Simulation summary

According to r2SCAN+rVV10, the antipolar Pbca phase of Hf$_{0.5}$Zr$_{0.5}$O$_2$ with Mg substituted on 9.38% of the cation sites and 4.69% of the O sites vacant for charge compensation (stress-free, one quasi-random Zr15Hf14Mg3O61 cell) (remark: not checked against measurements) has a calculated band gap (counting any defect levels) of 4.09 eV.
At the HSE level, P21/c-phase HfO$_2$ with 6.25% of cation sites Y, 3.12% of cation sites Ti and 1.56% of O sites vacant to compensate charge (stress-free, one quasi-random Hf29Y2TiO63 cell) (remark: not checked against measurements) shows a calculated band gap (counting any defect levels) of 4.38 eV.
At the r²SCAN level, wurtzite AlN co-doped with Mg (8.33% of cation sites) and Zr (8.33% of cation sites) ((0001) film at +3% biaxial strain, one quasi-random Al40Mg4Zr4N48 cell) (remark: the same calculation in HSE06 missed its lab check) shows a calculated band gap (counting any defect levels) of 2.79 eV.
At the GGA-PBEsol level, perovskite-phase SrTiO$_3$ with Ca occupying 1 of the Sr sites in 8 formula units (stress-free, space group P1) (remark: not checked against measurements) shows a calculated band gap of 2.10 eV.
At the DFT-LDA level, zinc blende AlN with Mg on 2.08% of the cation sites and O on 2.08% of the anion sites (stress-free, one quasi-random Al47MgN47O cell) (remark: the same calculation in HSE06 missed its lab check) shows a calculated band gap (counting any defect levels) of 3.02 eV.
At the HSE06 on r2SCAN+rVV10 geometries level, SrTiO$_3$ (perovskite, 8 f.u.) with La-for-Sr substitution (×2) and Sr vacancy (×1) (lowest arrangement found, stress-free, space group P-4m2) (remark: not checked against measurements) shows a calculated band gap of 3.65 eV.
According to HSE06 on r2SCAN+rVV10 geometries, wurtzite-type Ga$_{0.75}$Sc$_{0.25}$N with boron substituted on 2.08% of the cation sites (stress-free, one quasi-random Ga35Sc12BN48 cell, lowest unconstrained path found for polarization reversal in 48 formula units) has a calculated band gap (at the transition state) of 3.32 eV.
At the DFT-LDA level, wurtzite-type Al$_{0.75}$Sc$_{0.25}$N with lanthanum substituted on 8.33% of the cation sites ((0001) film at +3% biaxial strain, one quasi-random Al32Sc12La4N48 cell) (remark: the same calculation in HSE06 missed its lab check) shows a calculated band gap (counting any defect levels) of 2.32 eV.
At the HSE06 on r2SCAN+rVV10 geometries level, anatase TiO$_2$:Ga,Mo (2 Ga and 1 Mo at Ti sites, 16-formula-unit cell) (lowest arrangement found, stress-free, space group P-4m2) (remark: not checked against measurements) shows a calculated band gap of 3.79 eV.
At the HSE06 on r2SCAN+rVV10 geometries level, non-polar orthorhombic (Pbcn) HfO2 with Ti on 6.25% of the cation sites (clamped to the polar phase's (111) plane at +2% biaxial strain, in its own lowest orientation, one quasi-random Hf30Ti2O64 cell) (remark: not checked against measurements) shows a calculated band gap (counting any defect levels) of 5.20 eV.
At the DFT-LDA level, a parallel bilayer of GaSe-type AlS on H-MoTe2 in AbA BccB stacking (sites lettered from the bottom, anions in capitals, strained to a common lattice) (remark: not checked against measurements) shows a calculated band gap of 0.69 eV.
According to r2SCAN+rVV10, P21/c-phase ZrO$_2$ with 12.5% of cation sites Al, 6.25% of cation sites Ti and 3.12% of O sites vacant to compensate charge (stress-free, one quasi-random Zr26Al4Ti2O62 cell) (remark: not checked against measurements) has a calculated band gap (counting any defect levels) of 3.32 eV.
According to r²SCAN, P42/nmc-phase ZrO$_2$ whose cation sites are 3.12% Be and whose O sites are 1.56% vacant, the vacancies compensating the dopant (clamped to the polar phase's (001) plane at -2% biaxial strain, in its own lowest orientation, one quasi-random Zr31BeO63 cell) (remark: not checked against measurements) has a calculated band gap (counting any defect levels) of 4.52 eV.
According to DD-PBE0 on r2SCAN+rVV10 geometries, anatase TiO$_2$:Bi,Ta (1 Bi and 1 Ta at Ti sites, 8-formula-unit cell) (lowest arrangement found, stress-free, space group P1) (remark: not checked against measurements) has a calculated band gap of 2.83 eV.
According to GGA-PBEsol, perovskite SrTiO3 ((110) film at 0% biaxial strain, space group R3c) (remark: not checked against measurements; its symmetry isn't settled) has a calculated band gap of 2.11 eV.
According to HSE06 on r2SCAN+rVV10 geometries, polar orthorhombic (Pca21) Hf0.5Zr0.5O2 with Gd on 12.5% of the cation sites and Ta on 12.5% of the cation sites (stress-free, one quasi-random Hf12Zr12Gd4Ta4O64 cell, uniform polarization reversal through the tetragonal structure) (remark: 4f levels left out) has a calculated band gap (at the transition state) of 5.44 eV.